ZnO (P6_3mc, no. 186), B4 structure, compression ∥ [2-1-10], uniaxial stress state; r2SCAN (remark: past the first instability in r2SCAN); strain energy (at 26% compressive strain): 533.7 meV/atom; strain energy (at 28% compressive strain): 669.6 meV/atom; strain energy (at 30% compressive strain): 835.9 meV/atom
Ag3Sn (Pmmn, no. 59), D0a with b < c < a, tensile loading in the [100] direction, remaining five stress components at zero; r2SCAN; strain energy (at 1% tensile strain): 0.4 meV/atom; strain energy (at 2.5% tensile strain): 2.3 meV/atom; strain energy (at 5% tensile strain): 7.9 meV/atom; strain energy (at 7.5% tensile strain): 14.6 meV/atom; strain energy (at 8.8% tensile strain): 18.2 meV/atom; strain energy (at 9.3% tensile strain): 19.8 meV/atom
WC (P-6m2, no. 187), WC-type, equibiaxial tensile strain in the (0001) plane, relaxed along the plane normal; r2SCAN; strain energy (at 12% biaxial strain): 638.3 meV/atom; strain energy (at 14% biaxial strain): 827.0 meV/atom
MgF2 (P4_2/mnm, no. 136), rutile-type, pulled along [110] with all other stress components at zero; r2SCAN (remark: past the first instability in r2SCAN); strain energy (at 10% tensile strain): 53.2 meV/atom; strain energy (at 12.5% tensile strain): 76.9 meV/atom; strain energy (at 15% tensile strain): 101.8 meV/atom; strain energy (at 17.5% tensile strain): 126.8 meV/atom
CuZn (Pm-3m, no. 221), [100] tensile deformation with full transverse and shear relaxation; r2SCAN; strain energy (at 1% tensile strain): 0.1 meV/atom; strain energy (at 2.5% tensile strain): 0.6 meV/atom; strain energy (at 3.1% tensile strain): 0.9 meV/atom; strain energy (at 3.8% tensile strain): 1.3 meV/atom; strain energy (at 4.4% tensile strain): 1.7 meV/atom; strain energy (at 5% tensile strain): 2.1 meV/atom
InAs (F-43m), in shear on (110) along [1-10], other stresses relaxed; r2SCAN; strain energy (at 42% shear strain): 239.0 meV/atom; strain energy (at 45.5% shear strain): 272.1 meV/atom; strain energy (at 49% shear strain): 305.8 meV/atom; strain energy (at 52.5% shear strain): 339.6 meV/atom
NiSi2 (Fm-3m, no. 225), fluorite structure, uniaxial tension along [110], all other stress components relaxed; r2SCAN; strain energy (at 15% tensile strain): 112.3 meV/atom
W (Pm-3n, no. 223), A15 crystal, shear plane (001), shear direction [110], cell otherwise free to relax; r2SCAN; strain energy (at 1.4% shear strain): 1.1 meV/atom; strain energy (at 3.5% shear strain): 6.6 meV/atom; strain energy (at 7% shear strain): 26.3 meV/atom; strain energy (at 10.5% shear strain): 58.7 meV/atom; strain energy (at 14% shear strain): 103.3 meV/atom; strain energy (at 17.5% shear strain): 159.5 meV/atom